Calculations on TiMoGe2Si2 in Amm2, no. 38 with PBEsol yield a density of states within about 0.2 eV of the Fermi energy of 0.421 states/eV per atom.
With r2SCAN, we obtain for FeAl in Imma (+2% biaxial strain in the (001) plane) (remark: without LO-TO splitting) a highest phonon wavenumber at q = 0 (without LO–TO splitting) of 376 cm-1.
Calculations on AgInGeTe4 in I-4, no. 82 with PBEsol+D3 yield an atomic volume of 32 A^3/atom.
Calculations on IrIn6 in P4/mmm with r2SCAN yield a ΔEf of -0.1 eV per atom.
With r2SCAN+rVV10, we obtain for CaSiGeO5 in C2/c, no. 15 (remark: doubtful) a hole effective mass (harmonic mean over directions) of 2.826 mₑ.
With LDA, we obtain for InAl5P6 in C222, no. 21 (remark: doubtful) a me* of 0.33 mₑ.
Calculations on NaRbBi2Se4 in C2, no. 5 (using the NaRbBi2S4 cell parameters) with r2SCAN yield a ⟨dNN⟩ of 2.807 Å and an average nearest-neighbor distance at the 5-coordinate Se site of 3.007 Å.
Calculations on BaAl2SiSe6 in P1, no. 1 ((010) in-plane biaxial strain of +2.4%, no out-of-plane cell relaxation) with PBEsol yield a computed VBM–CBM gap of 2.4 eV.
With r2SCAN, we obtain for Ba2SrY4O9 in R3 (remark: doubtful) a hole effective mass (harmonic mean over directions) of 2.464 mₑ.
With HSE03, we obtain for LaInS2 in R-3m, no. 166 an atomic volume of 29 A^3/atom.
Calculations on RbKMgH4 in I4mm, no. 107 (under 10 GPa) with PBE0 yield a computed VBM–CBM gap of 5.7 eV.
With MACE-MPA-0 (machine-learned potential), we obtain for NbRuSi in P4/nmm a frequency of the lowest Γ-point optical mode (negative values denote imaginary frequencies) of 133.3 cm-1.
Calculations on CaP2N4 in Cc with PET-OMat-S (machine-learned potential) yield a ΔEf of -0.9 eV per atom.
With PET-OMat-S (machine-learned potential), we obtain for Y2Al2Se in R-3m, no. 166 a bulk modulus K of 64 GPa.
Calculations on TiAuGa in F-43m, no. 216 with PBEsol yield a bulk modulus K of 133 GPa.
Calculations on TiNbCu in P4/nmm, no. 129 with PBEsol (remark: without LO-TO splitting) yield a highest phonon wavenumber at q = 0 (without LO–TO splitting) of 272 cm-1.